First-principles data

| formula | case | theory | remark | result |
|---|---|---|---|---|
| amorphous SiO2 with 4.1 OH per nm² | (tert-butylimido)tris(dimethylamido)tantalum adsorbed, 1.45 nm² cell | transition-state theory on rev-vdW-DF2//r2SCAN+rVV10 | not checked against measurements; one patch of a glass that a learned potential made; the slab has a lower form | Ea(molecular desorption, 250 °C) in the Arrhenius rate law 1.24 eV; log10 of the rate constant for non-dissociative desorption in s⁻¹ at 150 °C 5.4; log10 of the rate constant for non-dissociative desorption in s⁻¹ at 250 °C 8.3; log10 of the rate constant for non-dissociative desorption in s⁻¹ at 350 °C 10.2; log10 of the rate constant for non-dissociative desorption in s⁻¹ at 450 °C 11.5 |
| bare W(110) slab | RuO4 adsorbed, in-plane cell area 1.13 nm² | transition-state theory on rev-vdW-DF2//r2SCAN+rVV10 | this method missed its lab check on desorption; a lower, reacted state exists | Ea(molecular desorption, 250 °C) in the Arrhenius rate law 8.59 eV; log10 of the rate constant for non-dissociative desorption in s⁻¹ at 150 °C -84.5; log10 of the rate constant for non-dissociative desorption in s⁻¹ at 250 °C -64.9; log10 of the rate constant for non-dissociative desorption in s⁻¹ at 350 °C -51.6; log10 of the rate constant for non-dissociative desorption in s⁻¹ at 450 °C -42.1 |
| amorphous Si3N4 surface with 4.3 NH2 nm⁻² and 4.3 NH nm⁻² | H2O adsorbed on a full inhibitor layer of hexafluoroacetylacetone (enol) (bound by Hhfac + NH2* → C5HO2F6* + NH3; 1.7 per nm²), in-plane cell area 1.16 nm² | transition-state theory on r2SCAN+rVV10 | this method missed its lab check on layers' densities and losses; one patch of a glass that a learned potential made; the slab has a lower form | Ea(molecular desorption, 250 °C) in the Arrhenius rate law 0.26 eV; log10(A_des / s⁻¹) for molecular desorption at 250 °C 15.1; log10 of the rate constant for non-dissociative desorption in s⁻¹ at 150 °C 12.0; log10 of the rate constant for non-dissociative desorption in s⁻¹ at 250 °C 12.6; log10 of the rate constant for non-dissociative desorption in s⁻¹ at 350 °C 13.0 |